Calculated properties

compound & space group & experimental value & method & result \\
\hline
spinel mercury chromium sulfide & - & saturation moment per atom = 0.764 μB (spinel) & PBE+U & magnetic moment per atom 0.86 μB/atom \\
ferroelectric lithium niobate & No. 161 & smallest direct gap = 3.9 eV (single crystal, 298 K, direct transition) & optB88-vdW & calculated minimum vertical gap between the valence and conduction bands 3.53 eV \\
Cs2Ag2TiS4 & No. 132 & - & vdW-DF3-opt2 & E_form -1.09 eV per atom \\
Rh2Si & No. 62 & - & rev-vdW-DF2 & average volume per atom 13.3 A^3/atom \\